Computed values

We ran DFT-r2SCAN on a Mn substitutional on Hf in Pd4Hf3 (space group R-3, rhombohedral) (1 out of 12) and found that its mean density of states in a window of roughly ±0.4 eV centred on EF is 0.572 states/eV per atom, its spin polarization near EF is 0.72 %, its total spin moment per cell is 4.045 μ_B and its largest local spin magnetic moment μ_spin is 4.234 μ_B.

We ran DFT-PBEsol on a neutral Cu-site vacancy (site 3 of 5) in Cu7Ni (space group P2/m, monoclinic) (supercell size: 32 atoms) and found that its mean density of states in a window of roughly ±0.4 eV centred on EF is 0.483 states/eV per atom.

We ran DFT-PBEsol on a neutral Ag-site vacancy (site 5 of 5) in AlZn3Ag12 (space group P4/mmm, tetragonal) (supercell size: 32 atoms) and found that its mean density of states in a window of roughly ±0.4 eV centred on EF is 0.295 states/eV per atom.

We ran DFT-PBEsol on a Sn substitutional on Ni in NiNa2KO2 (space group I4/mmm, tetragonal) (1 out of 5) and found that its mean density of states in a window of roughly ±0.4 eV centred on EF is 0.417 states/eV per atom, its spin polarization near EF is -79.43 % and its largest local spin magnetic moment μ_spin is 0.806 μ_B.

When a W substitutional on Ti (site 2 of 2) in NbTi3Ge8 (space group C222, orthorhombic) (1 out of 6) is calculated with HSE12s, the mean density of states in a window of roughly ±0.4 eV centred on EF is 0.317 states/eV per atom.

We ran DFT-PBEsol on a Pt substitutional on Ag in InAgCa2 (space group Fm-3m, cubic) (1 out of 8) and found that its mean density of states in a window of roughly ±0.4 eV centred on EF is 0.629 states/eV per atom.

When a Ga substitutional on Sn (next to 2 Ag, 6 Cu and 4 Ni) in Sn3Cu4AgNi4 (space group Cm, monoclinic) (1 out of 9) is calculated with DFT-HSE06, the mean density of states in a window of roughly ±0.4 eV centred on EF is 0.318 states/eV per atom.

We ran DFT-PBEsol on a Cd substitutional on Nb in IrNb (space group P4/mmm, tetragonal) (1 out of 16) and found that its mean density of states in a window of roughly ±0.4 eV centred on EF is 0.803 states/eV per atom.

When IrTiGe (space group P-6m2, hexagonal) is calculated with HSEsol, the mean density of states in a window of roughly ±0.4 eV centred on EF is 0.500 states/eV per atom.

We ran DFT-r2SCAN on a neutral O interstitial in Ru3IrCu2Al6 (space group P4/mmm) (48-atom cell) and found that its mean density of states in a window of roughly ±0.4 eV centred on EF is 0.454 states/eV per atom.

When a Pb substitutional on W (site 2 of 2) in W2Nb2Ti3N7 (space group P3m1, trigonal) (Pb doping level: 25%) is calculated with r2SCAN+SOC, the mean density of states in a window of roughly ±0.4 eV centred on EF is 0.374 states/eV per atom.

When a Mg substitutional on Ta (site 1 of 2) in 6R-TaS2 (space group R3m, rhombohedral) (1 out of 8) is calculated with DFT-r2SCAN, the mean density of states in a window of roughly ±0.4 eV centred on EF is 0.378 states/eV per atom.

When a P substitutional on S in Ag3GeS4 (space group I-42m, tetragonal) (1 out of 16) is calculated with DFT-PBEsol, the mean density of states in a window of roughly ±0.4 eV centred on EF is 0.490 states/eV per atom.

When SrNi2Al9 (space group P6/mmm) is calculated with BEEF-vdW, the mean density of states in a window of roughly ±0.4 eV centred on EF is 0.353 states/eV per atom.

We ran r2SCAN-L on a Cu substitutional on Co in CoRu5 (space group P-3m1, trigonal) (Cu doping level: 25%) and found that its mean density of states in a window of roughly ±0.4 eV centred on EF is 0.904 states/eV per atom, its spin polarization near EF is -3.54 % and its largest local spin magnetic moment μ_spin is 1.360 μ_B.

When Nb2Ta4C3 (space group P3m1, trigonal) is calculated with MS-B86bl, the mean density of states in a window of roughly ±0.4 eV centred on EF is 0.309 states/eV per atom.

We ran DFT-r2SCAN on a vanadium substitutional on Ta (next to 6 Nb, 6 Ta and 2 W) in ordered Ta2.5Nb2.5W (space group C2/m, monoclinic) (1 out of 15) and found that its mean density of states in a window of roughly ±0.4 eV centred on EF is 1.112 states/eV per atom.

We ran DFT-PBEsol on a Hf substitutional on Sc in Sn2Al3RuSc3 (space group P-62m, hexagonal) (1 out of 9) and found that its mean density of states in a window of roughly ±0.4 eV centred on EF is 0.342 states/eV per atom.

When SnTa2Hf (space group P21/m, monoclinic) is calculated with BLYP, the mean density of states in a window of roughly ±0.4 eV centred on EF is 0.770 states/eV per atom.

When the neutral Ir self-interstitial in Sn3Ir4La2Ge (space group P-4m2, tetragonal) (supercell size: 30 atoms) is calculated with DFT-HSE06, the mean density of states in a window of roughly ±0.4 eV centred on EF is 0.380 states/eV per atom.

When AlZn2PdPt2Ti3 (space group Amm2, orthorhombic) is calculated with BEEF-vdW, the mean density of states in a window of roughly ±0.4 eV centred on EF is 0.701 states/eV per atom.

We ran rMGGAC on Pb2HgHf6 (space group P-62m, hexagonal) and found that its mean density of states in a window of roughly ±0.4 eV centred on EF is 0.604 states/eV per atom.

When MnCrNb2 (space group P4/mmm, tetragonal) is calculated with SCAN+rVV10, the mean density of states in a window of roughly ±0.4 eV centred on EF is 0.687 states/eV per atom.

When a Rh substitutional on Co in CoIr9Ru2 (space group P4/mmm, tetragonal) (1 out of 4) is calculated with DFT-r2SCAN, the mean density of states in a window of roughly ±0.4 eV centred on EF is 0.856 states/eV per atom and the spin polarization near EF is -3.21 %.

When neutral antisite Sn on the Cu sublattice (site 2 of 6) in Sn4Cu11Ni (space group Pmm2, orthorhombic) (supercell size: 32 atoms) is calculated with DFT-r2SCAN, the mean density of states in a window of roughly ±0.4 eV centred on EF is 0.258 states/eV per atom.

When W2Ta3N5 (space group P-6m2, hexagonal) is calculated with DFT-PBEsol, the mean density of states in a window of roughly ±0.4 eV centred on EF is 0.359 states/eV per atom.

When Ta4LaO12 (space group Im-3m, cubic) is calculated with MS-B86bl, the mean density of states in a window of roughly ±0.4 eV centred on EF is 0.381 states/eV per atom.

When the neutral Y self-interstitial in Ru6YAs4 (space group P-6m2, hexagonal) (supercell size: 33 atoms) is calculated with DFT-PBEsol (remark: doubtful: the average over energy may be far from the value at the Fermi level itself, and can even change the other way), the mean density of states in a window of roughly ±0.4 eV centred on EF is 0.494 states/eV per atom.

We ran DFT (LDA) on a neutral Hf-site vacancy (next to 12 Al, 1 Hf and 3 Sc) in Al8Hf3Sc (space group P3m1, trigonal) (supercell size: 36 atoms) and found that its mean density of states in a window of roughly ±0.4 eV centred on EF is 0.417 states/eV per atom.

When a Bi substitutional on Sn (site 3 of 4) in ordered Sn0.25Ge0.6875Si0.0625 (space group P3m1, trigonal) (1 out of 12) is calculated with DFT (LDA), the mean density of states in a window of roughly ±0.4 eV centred on EF is 0.202 states/eV per atom.

We ran DFT (LDA) on a neutral P-site vacancy in AlIn3N3P (space group P3m1, trigonal) (supercell size: 32 atoms) and found that its mean density of states in a window of roughly ±0.4 eV centred on EF is 0.152 states/eV per atom.

When Sc substituting for Y in MgYCu2 (space group Fm-3m) (1 in 8) is calculated with DFT-PBEsol, the mean density of states in a window of roughly ±0.4 eV centred on EF is 0.646 states/eV per atom.